Simulation summary

- underdense amorphous InGaZnO4 of density 5.24 g/cm³, Zn atom (bonded to 4 O; 3.54 Å from the defect) at an O vacancy (charge 0; the missing O was bonded to 2 Ga and 1 Zn; nearest metals Ga at 1.6 Å, Ga at 1.7 Å, Zn at 2.6 Å, Ga at 3.3 Å and Zn at 3.5 Å): LAK on r2SCAN geometries (remark: such values missed their lab check; a learned potential made the glass) quadrupole coupling C_Q of ⁶⁷Zn 20.8 MHz